HSE06 run on 3C-gallium monophosphide, W on the Ga site, charge +1, spin 1, about Td symmetry, nucleus: P with 4 Ga at 2.35 to 2.37 Å, 5.94 Å from the atom with the most spin, mean of 12 alike (remark: the isotropic part lacks core polarization) finished: principal ³¹P hyperfine value (smallest in size) = 2.79 MHz, principal ³¹P hyperfine value (middle in size) = 2.95 MHz, principal ³¹P hyperfine value (largest in size) = 4.90 MHz